Computed values

bare TiN(100), bis(tert-butylimido)bis(dimethylamido)molybdenum adsorbed on a full inhibitor layer of ethanol (bound by EtOH → C2H5O* + ½ H2; 6.7 per nm²), 1.78 nm² cell, gas at 10 Pa by transition-state theory on rev-vdW-DF2//r²SCAN+rVV10 (remark: not checked against measurements; with estimated vibrations) → log10 of the equilibrium fractional coverage by the intact molecule, ignoring reactions (250 °C) -11.3
amorphous Al2O3 with 7.2 OH per nm², trimethylgallium adsorbed on a full inhibitor layer of aniline (bound by aniline + OH* → C6H6N* + H2O; 4.5 per nm²), 1.11 nm² cell, gas at 10 Pa by transition-state theory on r²SCAN+rVV10 (remark: not checked against measurements; one patch of a glass that a learned potential made; the slab has a lower form; with estimated vibrations) → log10 of the equilibrium fractional coverage by the intact molecule, ignoring reactions (250 °C) -8.8
Cu (111), bare, tricarbonyl(trimethylenemethane)ruthenium adsorbed on a full inhibitor layer of benzotriazole (bound by benzotriazole → C6H4N3* + ½ H2; 4.7 per nm²), surface cell area 1.48 nm², p = 10 Pa by transition-state theory on rev-vdW-DF2//r²SCAN+rVV10 (remark: not checked against measurements; with estimated vibrations) → log10 of the equilibrium fractional coverage by the intact molecule, ignoring reactions (250 °C) -11.0
hydroxylated monoclinic ZrO2(-111) with 4.5 bridging OH nm⁻², HfCl4 adsorbed on a full inhibitor layer of butanethiol (bound by BuSH + OH* → C4H9S* + H2O; 3.0 per nm²), less one molecule per cell,, surface cell area 1.33 nm², p = 10 Pa by transition-state theory on ωB97M-V//r²SCAN+rVV10 (remark: not checked against measurements; with estimated vibrations) → log10 of the equilibrium fractional coverage by the intact molecule, ignoring reactions (250 °C) 0.0
Ru (0001), bare, H2O adsorbed on a full inhibitor layer of HCOOH (bound by HCOOH → CHO2* + ½ H2; 7.6 per nm²), surface cell area 1.57 nm², p = 10 Pa by transition-state theory on rev-vdW-DF2//r²SCAN+rVV10 (remark: r2SCAN+rVV10 missed its lab check on layers' densities and losses) → log10 of the equilibrium fractional coverage by the intact molecule, ignoring reactions (250 °C) -5.5
amorphous SiO2 film surface with an areal OH density of 4.1/nm², tetraisopropoxohafnium adsorbed on a full inhibitor layer of (dimethylamino)trimethylsilane (bound by SiMe3(NMe2) + H* → SiC3H9* + C2H7N; 2.8 per nm²), less one molecule per cell,, surface cell area 1.45 nm², p = 10 Pa by transition-state theory on rev-vdW-DF2//r²SCAN+rVV10 (remark: not checked against measurements; crowded by its periodic images; one patch of a glass that a learned potential made; the slab has a lower form; with estimated vibrations) → log10 of the equilibrium fractional coverage by the intact molecule, ignoring reactions (250 °C) -9.2
NH2/NH-terminated amorphous Si3N4 (4.3 NH2/nm², 4.3 NH/nm²), (cyclopentadienyl)tris(dimethylamido)hafnium adsorbed on a full inhibitor layer of acetic acid (bound by AcOH + NH2* → C2H3O2* + NH3; 4.3 per nm²), less one molecule per cell,, surface cell area 1.16 nm², p = 10 Pa by transition-state theory on r²SCAN+rVV10 (remark: not checked against measurements; one patch of a glass that a learned potential made; the slab has a lower form; with estimated vibrations) → log10 of the equilibrium fractional coverage by the intact molecule, ignoring reactions (250 °C) -7.1
amorphous HfO2 film surface with an areal OH density of 6.7/nm², CF3COOH adsorbed, surface cell area 1.19 nm², p = 10 Pa by transition-state theory on ωB97M-V//r²SCAN+rVV10 (remark: not checked against measurements; one patch of a glass that a learned potential made) → log10 of the equilibrium fractional coverage by the intact molecule, ignoring reactions (250 °C) -3.2